{"compound": "NiCu", "space_group": "Pmmn, orthorhombic", "method": "DFT-r2SCAN", "magnitude of CQ(Cu) [MHz]": 2.72, "highest-frequency Cu NQR line [MHz]": 1.45}
{"compound": "Ti2NbAuC", "space_group": "P4/mmm, tetragonal", "method": "DFT-r2SCAN", "free-carrier plasma frequency [eV]": 2.81, "Fermi-surface rms average of vF [×10⁵ m/s]": 2.33, "λ × ρ0 [×10⁻¹⁶ Ω m²]": 17.7, "smallest intraband plasma frequency [eV]": 2.56, "largest intraband plasma frequency [eV]": 3.25, "resistivity × MFP along the best axis [×10⁻¹⁶ Ω m²]": 15.4}
{"compound": "CrHBr4", "space_group": "C2/c, monoclinic", "method": "r²SCAN+U+rVV10", "E above hull [meV/atom]": 59, "theoretical density [g/cm^3]": 3.68}
{"compound": "LiNpF4", "space_group": "C2/c, monoclinic", "method": "DFT-r2SCAN", "heat of formation [eV/atom]": -3.81}